DFT results

* polar Pca2₁ ZrO$_{2}$ with cation-site fractions of 6.25% Al and 6.25% Ta, (001) film at 0% biaxial strain, one quasi-random Zr28Al2Ta2O64 cell: r2SCAN+rVV10 (remark: not checked against measurements) mean strain-clamped static permittivity, electronic plus ionic 25.9, ε$_{zz}$^S (static, z along the film normal) 29.4, mean electronic dielectric constant 5.00, static dielectric constant along the long a axis at fixed strain 20.6, static dielectric tensor component ε$_{22}$ at constant strain 27.7, static k value along the polar c axis at fixed strain 29.4